Calculated properties

Crystal & Symmetry & Case & Theory & Remark & Result & experimental value \\
\hline
O8 Si3 Ti1 & Immm & - & vdW-DF2 & - & mean electron effective mass 1.65 electron masses & - \\
orthorhombic dicobalt silicide(010) slab & - & thickness t = 7.4 Å & GGA-PBE & - & work function 4.84 eV & - \\
TaWSi4 & Cmmm & (010) surface, 12.0 Å film & r²SCAN & - & work function 4.29 eV & - \\
Al1 Ga3 Se2 Te2 & Cm & - & PBE+D3(BJ) & - & density 4.963 g/cm³; mean distance to the nearest neighbour 2.511 Å; lattice constant a 13.61 Å; lattice constant b 7.861 Å; lattice constant c 9.302 Å; β of the conventional cell 119.2 ° & - \\
InAlSb2 & P3m1 & neutral In-on-Al antisite, 36-atom cell & r²SCAN & - & mean outward shift of the defect site's first shell of neighbours 0.120 Å; largest shift of a host atom 0.126 Å & - \\
TiSiGe & P2/c & (001) surface, 6.0 Å film & GGA-PBE & - & density of states within about 0.2 eV of the Fermi level 0.688 states/eV per atom & - \\
Al1 Ga3 P4 & Amm2 & - & r2SCAN+D3(BJ) & - & calculated widest gap near the Fermi level 1.919 eV; calculated gap between filled and empty levels 1.919 eV & - \\
BN & P-6m2 & sheet, 2 layers & r²SCAN & doubtful & electron affinity 1.05 eV & BN (cubic, F-43m): electron affinity = -0.3 eV \\
Al1 As3 Ga1 In1 & - & film with its surfaces parallel to the (010) planes, approximately 10 Å in thickness, {100}-oriented with respect to the parent tetragonal axes & GGA-PBE & - & ionization potential 4.96 eV & - \\
Y6ScGaN8 & C2/m & - & GGA-PBE & - & calculated widest gap near the Fermi level 0.321 eV; calculated gap between filled and empty levels 0.321 eV & - \\
AlIn3P4 & P-43m & Ge substituting for Al, 1 in 4 & GGA-PBEsol & - & substitution energy 1.90 eV & - \\
Ga2S3 (gallium(III) sulfide) & Imm2 & (100) surface, thickness t = 7.3 Å & PBEsol+D3 & doubtful: it includes the strain energy of another functional's geometry & surface energy 0.66 J/m² & - \\